First-principles data

crystal & system & method & remark & ¹¹⁵In hyperfine tensor average (A$_{xx}$ + A$_{yy}$ + A$_{zz}$)/3 [MHz] & A$_{min}$(¹¹⁵In) (hyperfine principal value of smallest magnitude) [MHz] & ¹¹⁵In HFCC (intermediate-magnitude principal component) [MHz] & ¹¹⁵In A-tensor principal value (largest by absolute value) [MHz] \\
\hline
InGaZnO$_{4}$ (amorphous) & In atom (neighbours O at 2.03, 2.10, 2.13, 2.24 and 2.25 Å; nearest metal Ga at 3.04 Å; 2.37 Å from the defect) at an O vacancy (charge +1; the missing O was bonded to 3 In and 1 Zn; nearest metals Zn at 1.8 Å, In at 2.2 Å, In at 2.4 Å, In at 2.5 Å and Zn at 3.0 Å) & LAK on r2SCAN geometries & not checked against measurements; a learned potential made the glass; the isotropic part lacks core polarization; this form is never the stable one in HSE06 & 69.0 & 62.0 & 64.0 & 81.0 \\